First-principles data

formula & case & theory & bond length Al-O [Å] & shortest bond length Al-C [Å] & longest bond length Al-C [Å] & bond length Al-O (to the surface) [Å] & height above the adsorbate-free surface's top heavy atom [Å] \\
\hline
bare monoclinic ZrO2(-111) & Al atom (bonded to O and 2 C, and to O of the surface) of intact adsorbed AlMe2(OiPr), coverage 0.75 per nm² & r2SCAN+rVV10 & 1.83 & 1.97 & 1.98 & 1.81 & 1.3 \\